Computed values

compound, space group, method, result
MgCo4Sn6, I-42m, r²SCAN, mean Bader basin volume (Mg) 7.2 Å³; mean Bader basin volume (Co) 14.9 Å³; mean Bader basin volume (Sn) 22.6 Å³
La2Mn2C2N, C2/m, r²SCAN, mean Bader basin volume (La) 19.8 Å³; mean Bader basin volume (Mn) 10.2 Å³; mean Bader basin volume (C) 14.8 Å³; mean Bader basin volume (N) 11.8 Å³
Gd5CoSb2, Pnma, r2SCAN+rVV10, mean Bader basin volume (Gd) 21.8 Å³; mean Bader basin volume (Co) 28.7 Å³; mean Bader basin volume (Sb) 38.9 Å³
C30H24F8N4O8, P-1, r2SCAN+rVV10, mean Bader basin volume (C) 8.4 Å³; mean Bader basin volume (H) 5.3 Å³; mean Bader basin volume (O) 16.8 Å³; mean Bader basin volume (N) 12.2 Å³; mean Bader basin volume (F) 14.6 Å³